Q: What does hybrid DFT (HSE06) give for the vacancy–lanthanum complex (V_O–La_Hf) in m-hafnia (charge-state-specific ground-state geometry) (remark: the supercell may bias an open shell's anisotropy; not checked against measurements)?
A: The lowest eigenvalue of the elastic dipole tensor in charge state 0 (positive for lattice expansion) is 4.6 eV, the intermediate eigenvalue of the elastic dipole tensor in charge state 0 (positive for lattice expansion) is 12.6 eV and the maximum eigenvalue of the elastic dipole tensor P_ij for q = 0 (positive = expansive) is 17.4 eV.

Q: What does hybrid DFT (HSE06) give for the nitrogen–chlorine complex (N_C–Cl_C) in 4H-silicon carbide (charge-state-specific ground-state geometry) (remark: not checked against measurements)?
A: The lowest diagonal component of the elastic dipole tensor in its principal axes, for charge state +1 and a Fermi level at the valence band edge (positive if it swells the crystal) is 6.4 eV, the intermediate principal component of the defect elastic dipole in charge state +1, Fermi energy at the valence-band maximum, positive for a defect that expands the host is 14.4 eV and the largest eigenvalue of the defect force-dipole tensor at charge +1, with the Fermi level at the valence band edge (positive when the defect expands the lattice) is 33.0 eV.

Q: What does hybrid DFT (HSE06) give for Si on Ga's site next to a vacancy of Ga in zinc-blende GaAs in F-43m (in its lowest form at each charge)?
A: The lowest diagonal component of the elastic dipole tensor in its principal axes, for charge state -2 and a Fermi level at the valence band edge (positive if it swells the crystal) is -9.3 eV, the intermediate principal component of the defect elastic dipole in charge state -2, Fermi energy at the valence-band maximum, positive for a defect that expands the host is -8.9 eV and the largest eigenvalue of the defect force-dipole tensor at charge -2, with the Fermi level at the valence band edge (positive when the defect expands the lattice) is -7.7 eV.

Q: What does DFT (r2SCAN) give for C on O's site next to C on O's site in alpha-Al2O3 in R-3c (in its lowest form at each charge) (remark: the supercell may bias an open shell's anisotropy; not checked against measurements)?
A: The lowest diagonal component of the elastic dipole tensor in its principal axes, for charge state +1 and a Fermi level at the valence band edge (positive if it swells the crystal) is 5.7 eV, the intermediate principal component of the defect elastic dipole in charge state +1, Fermi energy at the valence-band maximum, positive for a defect that expands the host is 13.7 eV and the largest eigenvalue of the defect force-dipole tensor at charge +1, with the Fermi level at the valence band edge (positive when the defect expands the lattice) is 28.7 eV.

Q: What does DD-r²SCAN give for the titanium–sulfur complex (Ti_Al–S_N) in wurtzite aluminum nitride in P6_3mc (charge-state-specific ground-state geometry) (remark: not checked against measurements)?
A: The lowest diagonal component of the elastic dipole tensor in its principal axes, for charge state +1 and a Fermi level at the valence band edge (positive if it swells the crystal) is 20.8 eV, the intermediate principal component of the defect elastic dipole in charge state +1, Fermi energy at the valence-band maximum, positive for a defect that expands the host is 22.2 eV and the largest eigenvalue of the defect force-dipole tensor at charge +1, with the Fermi level at the valence band edge (positive when the defect expands the lattice) is 22.9 eV.